DFT results

binary-encounter-Bethe (BEB) theory on Hartree-Fock orbitals with an ωB97M-V threshold run on gaseous InCl2(NHtBu), name: (tert-butylamido)dichloroindium (remark: not checked against measurements) finished: total electron-impact ionization cross section at 10 eV = 0.135 Å², total electron-impact ionization cross section at 12 eV = 0.423 Å², total electron-impact ionization cross section at 15 eV = 2.34 Å², total electron-impact ionization cross section at 20 eV = 7.24 Å², total electron-impact ionization cross section at 30 eV = 14.2 Å², total electron-impact ionization cross section at 50 eV = 20.4 Å²
r2SCAN+rVV10 run on m-ZrO2(-111) hydroxylated with 4.5 bridging OH nm⁻², reaction O-H* + Ru(dmbd)(CO)3 → O-Ru(CO)3(dmbd·H)* (Ru(dmbd)(CO)3 = tricarbonyl(2,3-dimethylbutadiene)ruthenium), in-plane cell area 1.33 nm² (remark: this method missed its lab check on barriers; a higher saddle may lie on the way; a lower path may exist) finished: activation barrier from the adsorbed state = 1.55 eV, transition-state energy relative to the separated reactants = 0.60 eV
DFT-HSE06 run on tetragonal zirconium(IV) silicate (No. 141), As(Si) center (remark: this method missed its lab check) finished: maximum stable charge state, q_max = 1 e, minimum stable charge q_min = -1 e
scalar-relativistic r2SCAN run on Mn–Lu pair (neutral atoms, isolated), spin-polarized (unrestricted), lowest state found finished: expectation value of S² at a separation of 1.3 Å = 0.00, expectation value of S² at a separation of 1.4 Å = 0.00, expectation value of S² at a separation of 1.5 Å = 2.02, expectation value of S² at a separation of 1.6 Å = 2.04, expectation value of S² at a separation of 1.8 Å = 2.59, expectation value of S² at a separation of 2 Å = 6.32
r2SCAN with semicore states run on amorphous In-Zn oxide (In:Zn = 1:3), O atom (bonded to 1 In and 3 Zn at 1.94 to 2.13 Å), defect-free, quenched sample 1 (remark: such values missed their lab check; a learned potential made the glass) finished: C_Q (e²qQ/h) of ¹⁷O = -1.35 MHz
r2SCAN with semicore states run on InGaZnO4 quenched into the amorphous state at 270 K ps⁻¹, Zn atom (bonded to 4 O at 1.90 to 2.17 Å), defect-free, melt-quenched sample 7 (remark: such values missed their lab check; a learned potential made the glass) finished: QCC C_Q for Zn-67 = 31.7 MHz
r2SCAN + T-matrix and Boltzmann transport run on zinc-blende GaSb (F-43m), C on Sb's site, charge -1, no free-carrier scattering, 1e20 defects/cm³ (remark: this method missed its lab check on dopants that give free carriers; the defect's scattering is probably a little low) finished: lattice thermal conductivity at 300 K with a boundary scattering length of 20 nm = 3.29 W/mK, lattice thermal conductivity at 300 K with a boundary scattering length of 100 nm = 6.62 W/mK, lattice thermal conductivity at 300 K with a boundary scattering length of 1000 nm = 13.5 W/mK
r2SCAN+rVV10 run on hydrogenated amorphous silicon carbide (SiC:H) with 42% H (modelled as Si40C44H60), reaction Si-C + NH3 → Si-NH2 + H-C of one molecule with one Si-C bond, at one 1.9 Å bond picked as typical, with the attacked Si bonded to 4 C, and the leaving C to 2 H and 2 Si at angles of 106°, 108° and 109° to the bond (remark: this method missed its lab check on reaction energies; the glass is a bond-switching model) finished: overall reaction energy from the free gas molecule and guest-free glass to the product (negative if downhill) = 1.72 eV
HSE06 (relaxed in HSE06) run on interstitial H in amorphous In-Zn oxide (In:Zn = 1:5), mean over sites, Fermi level at the conduction band minimum, against ½H2 (remark: a learned potential made the glass; not checked against measurements; some of its traps are shallow in r2SCAN, and may ionise in a larger cell) finished: E_f (q = -1) = 0.81 eV
RPBE//rev-vdW-DF2 run on surface reaction ZnCl(ads) + H(ads) → Zn(ads) + HCl(ads) on W(110) (remark: no saddle was found on the path; the top lies below the separated reactants or products) finished: energy of the highest point on the proposed path relative to the reactants adsorbed separately = 1.67 eV
RPBE//rev-vdW-DF2 run on reaction Mo(N(CH3)2)* + H* → Mo* + HN(CH3)2* on Si-terminated Mo3Si(110) (remark: this method puts whole depositions too far uphill) finished: reaction energy E_rxn, non-interacting separate adsorbates = 0.10 eV
r2SCAN-D4/SMD//B3LYP-D4 run on acid hydrolysis of the Hf–O bond in the HfO2 cluster model Hf(OH)3-OHf(OH)3 by aqueous H3O⁺, 3 extra explicit H2O, [etchant] = 1 M, hydrolysis pathway (remark: this method missed its lab check; includes the metal's uptake of water; the metal may hold too few waters; forms with a further bridge, which can be much lower, were left out) finished: free energy of the pre-reaction complex with respect to the isolated reactants at 25 °C = -124.1 kJ mol⁻¹, activation free energy ΔG‡ for breaking the Hf-O bond at 25 °C (referenced to infinitely separated reactants) = -62.9 kJ mol⁻¹, relative free energy of the product complex (PC) at 25 °C, with the sum of the isolated reactants set to zero = -82.0 kJ mol⁻¹
transition-state theory on PBEsol with r2SCAN+rVV10's prefactor run on isolated Pt adatom on 2 ML of pseudomorphic Pt on Ru(0001) (remark: not checked against measurements; the added element's arrangement is assumed) finished: single-path hopping rate in the most favourable direction at 25 °C = 8.8e+07 s⁻¹, single-path hopping rate in the most favourable direction at 100 °C = 6.5e+08 s⁻¹, single-path hopping rate in the most favourable direction at 250 °C = 6.4e+09 s⁻¹, single-path hopping rate in the most favourable direction at 400 °C = 2.3e+10 s⁻¹
HISS run on an O vacancy holding two H in amorphous In-Ga oxide (In:Ga = 3:1) (remark: a learned potential made the glass; not checked against measurements; only 4 of 8 sites gave a value; a larger cell would probably lower r2SCAN's barrier at most sites) finished: standard deviation across sites of the lowest single-step barrier for H2 formation from two metal-bound H atoms in charge state 0 = 0.11 eV
PBEsol on r2SCAN+rVV10 geometries run on cell of 16 MgO formula units in the NaCl structure with 4 Be substituting for Mg, single SQS, (001) film under -2% biaxial strain, space group P1, pseudocubic axes a ≤ b (remark: not checked against measurements) finished: mean Z*_aa(O) = -1.94 e, mean Born charge of oxygen in the b direction = -1.95 e, mean cc component of the Born effective charge tensor of O = -1.95 e
PBE0-D3(BJ)//ωB97X-D3(BJ) run on gas-phase dissociative electron attachment e⁻ + Ti(MeCp)F3 → TiF3 + MeCp⁻ (remark: not checked against measurements) finished: reaction threshold energy from thermochemistry at 0 K = 1.51 eV
rev-vdW-DF2//r2SCAN+rVV10 run on HBr precursor or reactant on an unpassivated α-MoO3(010) surface, adsorbed without dissociation, 0.77/nm² (remark: not checked against measurements) finished: E_slab+ads − E_slab − E_ads,free = -0.14 eV
ωB97M-V//r2SCAN+rVV10 run on methylated amorphous SiO2 (a model of SiOCH), with 2.8 Si-CH3 and 1.4 OH per nm², pyrrole adsorbed, 1.45 nm² cell (remark: not checked against measurements; one patch of a glass that a learned potential made; the slab may have a lower form) finished: non-dissociative adsorption energy (negative if bound) = -0.71 eV
RPBE ΔSCF on r2SCAN+rVV10 geometries run on uncovered (0001) face of cobalt, surface Co atom (bonded to 9 Co, and to 2 F of the adsorbate; 0.1 Å above the adsorbate-free surface's top heavy atom) beside reacted F2 (split into 2 × F (on Co)), areal coverage of 1.19 per square nanometer (remark: its lab check passed, but had no case like this; other products may be lower; about the mean of a spin-split line) finished: Co 2p3/2 BE shift from the substrate signal = -0.20 eV
transition-state theory on r2SCAN+rVV10 (no better than guessing on published processes) run on bare Ru(0001) versus hydroxylated monoclinic ZrO2(-111), with 4.5 bridging OH per nm², initial uptake of tricarbonyl(trimethylenemethane)ruthenium after the inhibitor 3-hexyne (100 Pa; a full layer wherever it stays), precursor supplied at 10 Pa (remark: this method missed its lab check on sticking probabilities; first steps on ideal surfaces, not a film's selectivity; the limits are for a further step that takes 1 s or no time; this approach missed its lab check on selectivity; uptake on Ru(0001) is rough; uptake on ZrO2 is rough) finished: minimum log10 ratio of the uptake rate on Ru(0001) to that on ZrO2 at 150 °C = -16.3, minimum log10 ratio of the uptake rate on Ru(0001) to that on ZrO2 at 250 °C = -13.2, minimum log10 ratio of the uptake rate on Ru(0001) to that on ZrO2 at 350 °C = -11.1, upper estimate of log10 of the uptake rate on Ru(0001) relative to ZrO2 at 150 °C = -11.0, upper estimate of log10 of the uptake rate on Ru(0001) relative to ZrO2 at 250 °C = -6.5, upper estimate of log10 of the uptake rate on Ru(0001) relative to ZrO2 at 350 °C = -5.5
ωB97X-D3(BJ) run on gaseous SnFCl2⁻, singlet, anion of: dichlorofluorotin finished: harmonic vibrational frequency of mode 1 of 6 (ascending order) = 101 cm⁻¹, harmonic vibrational frequency of mode 2 of 6 (ascending order) = 138 cm⁻¹, harmonic vibrational frequency of mode 3 of 6 (ascending order) = 156 cm⁻¹, harmonic vibrational frequency of mode 4 of 6 (ascending order) = 277 cm⁻¹, harmonic vibrational frequency of mode 5 of 6 (ascending order) = 298 cm⁻¹, harmonic vibrational frequency of mode 6 of 6 (ascending order) = 516 cm⁻¹
DFT-PBEsol run on Σ3 (112)[1-10] symmetric tilt grain boundary in fluorite NiSi2 (remark: not checked against measurements) finished: excess energy of the grain boundary per unit area = 0.587 J m⁻²
DFT-HSE06 run on monoclinic ordered Sc0.125Al0.875N (No. 8), Ti(Al) center, ordered alloy, Wyckoff position 2a, coordinated by 4 N at an average distance of 1.91 Å (remark: this method missed its lab check) finished: maximum stable charge state, q_max = 1 e, minimum stable charge q_min = -1 e
r2SCAN+rVV10//rev-vdW-DF2 run on Ti(N(CH3)2) adsorbed on Si/Ti-terminated Ti5Si3(0001) (remark: the same calculation in rev-vdW-DF2 missed its lab check; run without spin, with rev-vdW-DF2's change with spin added; the program warned about an electronic state) finished: formation energy (reference phases: Ti(s), CH4(g), NH3(g), H2(g)) = 0.41 eV
PBEsol + Landauer transport run on Cl-for-Ti substitution at the (011) twin boundary of C54-TiSi2, 0.88 nm⁻² solute, setting a < b < c (remark: the same calculation in r2SCAN missed its lab check on pure metals' clean boundaries; may not be converged) finished: solute-induced increase in specific grain boundary resistance = 0.487 fΩ m², AR = 1.27 fΩ m², mean electron reflectance = 43.7 %, areal Landauer conductance = 0.3443 ×10¹⁵ S/m²
DFT-r2SCAN run on orthorhombic ScPtZn (No. 63), r2SCAN-optimized geometry with lattice parameters a < c < b finished: ρλ along the a axis at constant λ = 9.85 ×10⁻¹⁶ Ω m², product of bulk resistivity and electron mean free path for current along b, with constant mean free path = 18.2 ×10⁻¹⁶ Ω m², ρ₀λ product along c (constant mean free path approximation) = 14.5 ×10⁻¹⁶ Ω m², ρλ product (constant mean free path, from the direction-averaged conductivity) = 13.3 ×10⁻¹⁶ Ω m²
DFT-r2SCAN run on Li2PdGa (F-43m) (remark: not checked against measurements) finished: Ga p-orbital share of the PDOS at E_F = 57 %
r2SCAN+rVV10 run on one nickel atom on an unsupported 1T-phase PtSe2 monolayer with one selenium vacancy on the upper side (remark: this method missed its lab check) finished: E_ads at the most favorable site, referenced to the isolated atom, positive for binding = 4.67 eV, transition-state energy for penetration relative to the free atom = -3.43 eV, most favourable site energy per Ni atom relative to bulk Ni = 0.18 eV, transition-state energy for passing through the sheet, relative to bulk Ni = 1.42 eV
RPBE//r2SCAN+rVV10 run on β-Si3N4(0001) with 6.0 NH2 and 6.0 NH per nm², etch step (*N)2(*NH)SnF + H2O(g) → (*N)2SnF(OH)···*NH2 (H2O adding across the Sn-N back bond (to *NH); Sn in place of the reacting Si atom), 1.50 nm² cell (remark: r2SCAN+rVV10 missed its lab check on barriers) finished: activation energy from the adsorbed state = 0.61 eV, transition-state energy relative to the separated reactants = 0.83 eV, E_a (reverse) = 1.01 eV, effective barrier (largest energy rise from an earlier to a later state along the pathway) = 0.83 eV
LAK on r2SCAN geometries run on amorphous phase of In-Ga-Zn-O with 5:1:6 cation stoichiometry, In atom (bonded to 5 O; to 6 O without the defect; 3.35 Å from the defect) at an O vacancy (charge +2; the missing O was bonded to 2 In and 1 Ga; nearest metals In at 2.2 Å, Ga at 2.5 Å, Zn at 3.2 Å, Zn at 3.3 Å and In at 3.3 Å) (remark: such values missed their lab check, which had only other elements; a learned potential made the glass; includes a lasting rearrangement of the glass) finished: nuclear quadrupole interaction constant C_Q(¹¹⁵In) = -264 MHz
optB88-vdW//rev-vdW-DF2 run on reaction 1.321 MoSi2(s) + MoCl5(g) → 0.4643 Mo5Si3(s) + 5/4 SiCl4(g) (remark: this method missed its lab check, putting depositions too far uphill) finished: electronic contribution to the reaction energy = -2.62 eV, Δ_rG at 200 °C, p_i = 1 bar for every gas = -2.69 eV, Δ_rG at 300 °C, p_i = 1 bar for every gas = -2.71 eV, Δ_rG at 400 °C, p_i = 1 bar for every gas = -2.72 eV
r2SCAN+rVV10 run on hydroxylated monoclinic HfO2(-111), with 2.3 terminal OH and 2.3 bridging OH per nm², O atom (in ClOS; bonded to S, and to Hf of the surface) of reacted SOCl2 (split into ClOS (on Hf and O) and Cl (on Hf)), coverage 0.76 per nm² (remark: other products may be lower) finished: O–S bond length = 1.47 angstrom, interatomic distance of the O-Hf bond (adsorbate to substrate) = 2.42 angstrom, height above the topmost non-hydrogen atom of the adsorbate-free surface = 0.5 angstrom